Calculated properties

Crystal, System, Functional, Remark, Result
isolated neutral N–Cd atom pair, "lowest state found, E(AB) − E(A) − E(B)", scalar-relativistic MP2, not checked against measurements, interaction energy ΔE_int at 0.45 Å 945.2 eV; interaction energy ΔE_int at 0.5 Å 701.3 eV; interaction energy ΔE_int at 0.6 Å 387.4 eV; interaction energy ΔE_int at 0.7 Å 220.8 eV; interaction energy ΔE_int at 0.8 Å 131.4 eV; interaction energy ΔE_int at 0.9 Å 81.08 eV
isolated neutral F–Te atom pair, "lowest state found, E(AB) − E(A) − E(B)", scalar-relativistic MP2, not checked against measurements, interaction energy ΔE_int at 0.5 Å 926.1 eV; interaction energy ΔE_int at 0.6 Å 523.1 eV; interaction energy ΔE_int at 0.7 Å 315.1 eV; interaction energy ΔE_int at 0.8 Å 198.3 eV; interaction energy ΔE_int at 0.9 Å 124.5 eV; interaction energy ΔE_int at 1 Å 74.71 eV
an isolated pair of neutral Rh and Ba atoms, "lowest electronic state found, relative to the separate atoms", scalar-relativistic CCSD(T), not checked against measurements, interaction energy ΔE_int at 0.6 Å 1928.2 eV; interaction energy ΔE_int at 0.8 Å 686.0 eV; interaction energy ΔE_int at 0.9 Å 433.5 eV; interaction energy ΔE_int at 1 Å 270.4 eV; interaction energy ΔE_int at 1.1 Å 167.5 eV; interaction energy ΔE_int at 1.2 Å 103.3 eV
isolated neutral F–Co atom pair, "lowest state found, E(AB) − E(A) − E(B)", scalar-relativistic ωB97M-V, not checked against measurements, interaction energy ΔE_int at 0.125 Å 11667.8 eV; interaction energy ΔE_int at 0.15 Å 8422.4 eV; interaction energy ΔE_int at 0.2 Å 4773.5 eV; interaction energy ΔE_int at 0.25 Å 2965.9 eV; interaction energy ΔE_int at 0.3 Å 1983.7 eV; interaction energy ΔE_int at 0.35 Å 1385.8 eV
isolated neutral Ti–Ag atom pair, "lowest state found, E(AB) − E(A) − E(B)", scalar-relativistic MP2, not checked against measurements, interaction energy ΔE_int at 2.4 Å -1.144 eV
isolated neutral Ca–Ni atom pair, "lowest state found, E(AB) − E(A) − E(B)", scalar-relativistic Hartree-Fock, not checked against measurements, interaction energy ΔE_int at 1.1 Å 44.64 eV; interaction energy ΔE_int at 1.2 Å 29.47 eV; interaction energy ΔE_int at 1.3 Å 19.96 eV; interaction energy ΔE_int at 1.4 Å 14.17 eV; interaction energy ΔE_int at 1.5 Å 10.74 eV; interaction energy ΔE_int at 1.6 Å 8.729 eV
isolated neutral Fe–Lu atom pair, "lowest state found, E(AB) − E(A) − E(B)", scalar-relativistic Hartree-Fock, not checked against measurements, interaction energy ΔE_int at 0.3 Å 10124.7 eV; interaction energy ΔE_int at 0.35 Å 6713.2 eV; interaction energy ΔE_int at 0.4 Å 4529.8 eV; interaction energy ΔE_int at 0.45 Å 3132.7 eV; interaction energy ΔE_int at 0.5 Å 2227.6 eV; interaction energy ΔE_int at 0.6 Å 1195.2 eV
Hf + Hf system (two neutral atoms in free space), "lowest state found, E(AB) − E(A) − E(B)", scalar-relativistic r²SCAN, "not checked against measurements; lacks spin-orbit coupling, which matters here", interaction energy ΔE_int at 1.1 Å 153.8 eV; interaction energy ΔE_int at 1.2 Å 94.87 eV; interaction energy ΔE_int at 1.3 Å 59.20 eV; interaction energy ΔE_int at 1.4 Å 36.40 eV; interaction energy ΔE_int at 1.5 Å 21.73 eV; interaction energy ΔE_int at 1.6 Å 12.49 eV
isolated neutral Cl–Ta atom pair, "lowest state found, E(AB) − E(A) − E(B)", scalar-relativistic ωB97M-V, "not checked against measurements; lacks spin-orbit coupling, which matters here", interaction energy ΔE_int at 1 Å 131.2 eV; interaction energy ΔE_int at 1.1 Å 85.09 eV; interaction energy ΔE_int at 1.2 Å 54.49 eV; interaction energy ΔE_int at 1.3 Å 34.18 eV; interaction energy ΔE_int at 1.4 Å 20.76 eV; interaction energy ΔE_int at 1.5 Å 11.74 eV
isolated neutral Nb–Ir atom pair, "lowest state found, E(AB) − E(A) − E(B)", scalar-relativistic Hartree-Fock, "not checked against measurements; lacks spin-orbit coupling, which matters here", interaction energy ΔE_int at 1.1 Å 142.2 eV; interaction energy ΔE_int at 1.2 Å 86.93 eV; interaction energy ΔE_int at 1.3 Å 52.81 eV; interaction energy ΔE_int at 1.4 Å 31.55 eV; interaction energy ΔE_int at 1.5 Å 18.59 eV; interaction energy ΔE_int at 1.6 Å 10.81 eV
isolated neutral Be–Se atom pair, "lowest state found, E(AB) − E(A) − E(B)", scalar-relativistic Hartree-Fock, not checked against measurements, interaction energy ΔE_int at 0.8 Å 70.21 eV; interaction energy ΔE_int at 0.9 Å 46.71 eV; interaction energy ΔE_int at 1 Å 31.33 eV; interaction energy ΔE_int at 1.1 Å 20.49 eV; interaction energy ΔE_int at 1.2 Å 12.71 eV; interaction energy ΔE_int at 1.3 Å 7.280 eV
isolated neutral H–Pd atom pair, "lowest state found, E(AB) − E(A) − E(B)", scalar-relativistic Hartree-Fock, not checked against measurements, interaction energy ΔE_int at 0.05 Å 8671.5 eV; interaction energy ΔE_int at 0.07 Å 5418.2 eV; interaction energy ΔE_int at 0.1 Å 3156.4 eV; interaction energy ΔE_int at 0.125 Å 2181.1 eV; interaction energy ΔE_int at 0.15 Å 1581.6 eV; interaction energy ΔE_int at 0.2 Å 928.6 eV
isolated neutral C–Ba atom pair, "lowest state found, E(AB) − E(A) − E(B)", scalar-relativistic PBE0, not checked against measurements, interaction energy ΔE_int at 0.45 Å 940.3 eV; interaction energy ΔE_int at 0.5 Å 698.5 eV; interaction energy ΔE_int at 0.6 Å 401.4 eV; interaction energy ΔE_int at 0.7 Å 244.7 eV; interaction energy ΔE_int at 0.8 Å 155.4 eV; interaction energy ΔE_int at 0.9 Å 99.47 eV
isolated neutral Xe–Os atom pair, "lowest state found, E(AB) − E(A) − E(B)", scalar-relativistic PBE0, "not checked against measurements; lacks spin-orbit coupling, which matters here", interaction energy ΔE_int at 1.2 Å 140.1 eV; interaction energy ΔE_int at 1.3 Å 92.07 eV; interaction energy ΔE_int at 1.4 Å 60.42 eV; interaction energy ΔE_int at 1.5 Å 39.86 eV; interaction energy ΔE_int at 1.6 Å 26.40 eV; interaction energy ΔE_int at 1.8 Å 11.42 eV
an isolated pair of neutral Re and Pt atoms, "lowest electronic state found, relative to the separate atoms", scalar-relativistic Hartree-Fock, "not checked against measurements; lacks spin-orbit coupling, which matters here", interaction energy ΔE_int at 1.1 Å 188.8 eV; interaction energy ΔE_int at 1.2 Å 117.6 eV; interaction energy ΔE_int at 1.3 Å 73.69 eV; interaction energy ΔE_int at 1.4 Å 46.78 eV; interaction energy ΔE_int at 1.5 Å 30.03 eV; interaction energy ΔE_int at 1.6 Å 19.60 eV
isolated neutral F–Ne atom pair, "lowest state found, E(AB) − E(A) − E(B)", scalar-relativistic PBE0, not checked against measurements, interaction energy ΔE_int at 0.7 Å 73.44 eV; interaction energy ΔE_int at 0.8 Å 44.69 eV; interaction energy ΔE_int at 0.9 Å 29.55 eV; interaction energy ΔE_int at 1 Å 21.42 eV; interaction energy ΔE_int at 1.1 Å 15.02 eV; interaction energy ΔE_int at 1.2 Å 9.424 eV